Calculated properties

orthorhombic BaFeO5Sr2 (Immm), FM by DFT-r2SCAN => volume per atom 14.5 Å³ per atom